DFT results

With HLE17, we obtain for Ag2VPO6 (space group C2/m, monoclinic) (+1% (100) biaxial strain) a harmonic mean of the directional hole effective masses of 3.744 m_0.

With TASK, we obtain for RbCoS2 (space group R-3m, rhombohedral) a harmonic mean of the directional hole effective masses of 1.817 m_0.

With rev-vdW-DF2, we obtain for C3H6Cl6Si3 (space group P-1, triclinic) (P = 2 GPa) a harmonic mean of the directional hole effective masses of 2.718 m_0.

Calculations on SrAuO2 (space group C2/m, monoclinic) ([010] axis strained by -1.5%, remaining dimensions unchanged) with MS-B86bl (remark: doubtful) yield a harmonic mean of the directional hole effective masses of 1.504 m_0.

Calculations on CsRbAg2SSe (space group Amm2) with HSE06 (remark: doubtful) yield a harmonic mean of the directional hole effective masses of 1.380 m_0.

Calculations on RuAgF6 (space group R-3, rhombohedral) (-1.2% uniaxial deformation along [0001]) with HSE06 (remark: doubtful) yield a harmonic mean of the directional hole effective masses of 2.057 m_0.

With r2SCAN, we obtain for Zn2Hg2SSe3 (space group P3m1) (remark: doubtful: the gap is so narrow that the bands may be inverted) a harmonic mean of the directional hole effective masses of 0.138 m_0.

With AK13, we obtain for Au2ZnSnS4 (space group I-42m) (remark: doubtful: the gap is so narrow that the bands may be inverted) a harmonic mean of the directional hole effective masses of 0.209 m_0.